SrCd₂MnF₈ (strontium cadmium manganese fluoride) (space group I-4, tetragonal)
functional: r2SCAN+U
magnetic moment: 0.42 μ_B/atom

La2Cu2Sn (space group Cmmm)
functional: r2SCAN meta-GGA
interband imaginary permittivity ε″ at 0.5 eV: 70
interband imaginary permittivity ε″ at 0.75 eV: 54
interband imaginary permittivity ε″ at 1 eV: 34
interband imaginary permittivity ε″ at 1.25 eV: 19
interband imaginary permittivity ε″ at 1.5 eV: 15
interband imaginary permittivity ε″ at 2 eV: 16

RbAg₃Te₂ (rubidium silver telluride) (space group C2/m, monoclinic)
functional: r2SCAN+rVV10
rate of change of the band gap with pressure: 2.4 meV/GPa
calculated bandgap volume deformation potential αV: -0.07 eV
calculated derivative of the smallest direct gap with respect to ln V: -0.63 eV
hydrostatic bulk modulus: 30.8 GPa

Ca2Pt4CuSi3 (space group P-4m2)
functional: r2SCAN meta-GGA
average Bader volume per Ca atom: 12.8 Å3
average Bader volume per Pt atom: 24.5 Å3
average Bader volume per Cu atom: 12.8 Å3
average Bader volume per Si atom: 12.5 Å3

K₂CaCu₂Cl₆ (potassium calcium copper chloride) (space group C2/m, monoclinic)
functional: r2SCAN+rVV10 shifted to the HSE06 gap
photon energy hν at the 1 per micron onset of direct absorption: 4.45 eV
calculated E_onset − Eg: 0.29 eV
photon energy hν at the 10 per micron onset of direct absorption: 4.94 eV
direct absorption coefficient at 589 nm: 0.00 per μm
theoretical maximum power conversion efficiency of a 0.5 μm thick solar cell from direct absorption: 0.0 %

C10H5IO3 (space group P-1)
functional: r2SCAN+rVV10
C 2p electron count per atom (filled states): 2.5
occupied C 2p band center relative to the valence band maximum: -5.50 eV
H 1s electron count per atom (filled states): 0.7
occupied H 1s band center relative to the valence band maximum: -6.40 eV
O 2p electron count per atom (filled states): 4.3
occupied O 2p band center relative to the valence band maximum: -4.26 eV

Y-Pt-Bi compound Y₂Pt₂Bi (space group P4/mbm, tetragonal)
functional: r2SCAN meta-GGA
ratio of absorption cross-section to particle volume for a small sphere suspended in water at wavelengths of 400 to 700 nm: 17 μm²/μm³
ratio of absorption cross-section to particle volume for a small sphere suspended in water at wavelengths of 700 to 1350 nm: 4.0 μm²/μm³

Ba-Zn-Ga-Al compound BaZn₂GaAl (space group I-4m2, tetragonal)
functional: r2SCAN meta-GGA
electric field gradient (EFG) Vzz at barium nuclei: 3.09 ×10²¹ V/m²
Ba-site field-gradient asymmetry parameter: 0.00
modulus of the barium nuclear quadrupole coupling e²Qq/h: 17.6 MHz
position of the highest-frequency peak in the barium NQR spectrum: 8.82 MHz
electric field gradient (EFG) Vzz at zinc nuclei: 0.58 ×10²¹ V/m²
Zn-site field-gradient asymmetry parameter: 0.59

Ca-Pd-Pt compound Ca₄Pd₃Pt (space group P4/mmm, tetragonal)
functional: r2SCAN meta-GGA
optical dielectric constant (real part, 633 nm): -12
imaginary part of the dielectric constant at a wavelength of 633 nm: 9.8

hexagonal Mn₃Sn (space group P6₃/mmc, hexagonal)
functional: r2SCAN meta-GGA
Mn 3d contribution to N(EF) in states per eV per Mn atom: 0.71
Sn 5s contribution to N(EF) in states per eV per Sn atom: 0.035
Sn 5p contribution to N(EF) in states per eV per Sn atom: 0.31

Cs₂PdCl₂F₂ (space group Cmmm, orthorhombic)
functional: r2SCAN+rVV10
conduction-band density-of-states effective mass: 3.7 mₑ
effective density of states at the conduction band edge at 300 K: 1.8e+20 per cm³
gap to the next-higher conduction band: 2.94 eV
valence-band hole effective mass: 5.4 mₑ
DOS effective mass m*_DOS (holes): 6.2 mₑ
valence band effective density of states Nv at 300 K: 3.8e+20 per cm³

HgIn6Te4 (space group P-1)
functional: r2SCAN+rVV10
Hg 5d contribution to N(EF) in states per eV per Hg atom: 0.013
In 5s contribution to N(EF) in states per eV per In atom: 0.19
In 5p contribution to N(EF) in states per eV per In atom: 0.15
Te 5s contribution to N(EF) in states per eV per Te atom: 0.023
Te 5p contribution to N(EF) in states per eV per Te atom: 0.27

Li₂SrSnS₄ (lithium strontium tin sulfide) (space group I-42m, tetragonal)
functional: r2SCAN meta-GGA
in-plane (ab) electron effective mass: 0.80 mₑ
effective electron mass in the c direction: 0.78 mₑ

Nb-V-Ni-Rh compound NbVNiRh (space group Pmmm, orthorhombic)
functional: r2SCAN meta-GGA
wavelength of the reflectance dip: 400 nm
reflectance at the dip minimum: 56 %

BaSn₃S₄ (barium tin sulfide) (space group Pm, monoclinic)
functional: r2SCAN+rVV10 shifted to the HSE06 gap
zero-frequency electronic refractive index: 3.13
electronic contribution to the dielectric constant: 9.80
refractive index at 589 nm: 3.85
zero-frequency electronic birefringence Δn(0): 0.265
birefringence (λ = 589 nm): 0.748
photon energy hν at the 1 per micron onset of direct absorption: 1.28 eV

Sc-Pd-Cu-Ag compound Sc₄Pd₂CuAg (space group R-3m, rhombohedral)
functional: r2SCAN meta-GGA
450 nm reflectance: 26 %
550 nm reflectance: 37 %
633 nm reflectance: 53 %
650 nm reflectance: 56 %

Sc₃RhC₄ (scandium rhodium carbide) (space group Immm, orthorhombic)
functional: r2SCAN meta-GGA
electronic density of states at the Fermi level N(EF): 0.31 per eV per atom

La-Ir-Pt-Au compound La₆Ir₂PtAu₃ (space group C2/m, monoclinic)
functional: r2SCAN meta-GGA
average Bader charge of La: 1.50 e
average Bader charge of Ir: -1.85 e
average Bader charge of Pt: -1.63 e
average Bader charge of Au: -1.23 e

Y2Pt4AuGa3 (space group P-4m2)
functional: r2SCAN meta-GGA
minimum Pt–Ga interatomic distance: 2.42 Å
minimum Pt–Au interatomic distance: 2.74 Å
minimum Y–Pt interatomic distance: 2.99 Å

Cs₃Y₂BiSe₆ (cesium yttrium bismuth selenide) (space group C2/m, monoclinic)
functional: r2SCAN+rVV10 shifted to the HSE06 gap
photon energy hν at the 1 per micron onset of direct absorption: 3.39 eV
calculated E_onset − Eg: 0.40 eV
photon energy hν at the 10 per micron onset of direct absorption: 3.56 eV
direct absorption coefficient at 589 nm: 0.00 per μm
theoretical maximum power conversion efficiency of a 0.5 μm thick solar cell from direct absorption: 1.6 %

KEuGeS₄ (space group P2₁, monoclinic)
functional: r2SCAN+rVV10
formation energy from the elements: -1.31 eV per atom

ordered In₀.₄Ga₀.₆ (space group R-3m, rhombohedral)
functional: r2SCAN meta-GGA
450 nm reflectance: 86 %
550 nm reflectance: 82 %
633 nm reflectance: 83 %
650 nm reflectance: 83 %

RbKMnCl6 (space group P312)
functional: r2SCAN+U+rVV10
valence band effective density of states Nv at 300 K: 2.7e+21 per cm³
spacing between the uppermost valence band and the next one of like spin: 0.00 eV
ΔE to VB top of opposite spin: 0.01 eV

Zr-Rh-Pt compound ZrRh₄Pt₇ (space group P-1, triclinic)
functional: r2SCAN meta-GGA
Zr 4d electron count per atom (filled states): 2.9
mean energy of the filled zirconium 4d states measured from the Fermi level: -3.65 eV
Rh 4d electron count per atom (filled states): 8.2
mean energy of the filled rhodium 4d states measured from the Fermi level: -2.68 eV
Pt 5d electron count per atom (filled states): 8.9
mean energy of the filled platinum 5d states measured from the Fermi level: -3.59 eV